Simulation summary

At the DFT-r2SCAN level, intermetallic Nb$_3$Mo$_3$AgAl [No. 25] (+1.2% [010] uniaxial strain) shows a unit cell dimension a of 5.082 angstrom, a lattice constant b of 5.173 angstrom, a c-axis lattice parameter of 5.055 angstrom, a theoretical density of 8.766 g cm⁻³, an average nearest-neighbour interatomic distance of 2.560 angstrom and a shortest bond length from Mo to its first coordination sphere of 2.439 angstrom.
At the DFT-PBE level, NaLiTi$_4$O$_8$ (sodium lithium titanium oxide) [No. 216] shows a unit cell dimension a of 8.590 angstrom, a theoretical density of 3.661 g cm⁻³ and an average nearest-neighbour interatomic distance of 2.027 angstrom.
At the DFT-PBE level, HfO2 [P42/nmc] (at 2 GPa) shows a unit cell dimension a of 3.596 angstrom, a c-axis lattice parameter of 5.200 angstrom and a theoretical density of 10.40 g cm⁻³. As measured, HfO2 (tetragonal, P42/nmc) at ambient pressure has a density of 10 g/cm³ (high-temperature form).
At the DFT-r2SCAN level, ZrW$_2$MoN$_4$ (zirconium tungsten molybdenum nitride) [No. 156] shows a unit cell dimension a of 2.894 angstrom, a c-axis lattice parameter of 11.65 angstrom, a theoretical density of 12.00 g cm⁻³ and an average nearest-neighbour interatomic distance of 2.183 angstrom.